At the DFT-r2SCAN level, Ti guest atoms at the symmetric (10-12)[1-210] tilt boundary of hcp Ru (on Ru sites, solute coverage 5.84 atoms/nm²) shows a d_min(Ti-Ru) of 2.57 Å, a shortest Ti-Ti contact of 2.70 Å, a Bader charge qB of the Ti impurity of 1.30 e and an expansion normal to the boundary relative to the clean boundary of 0.11 Å.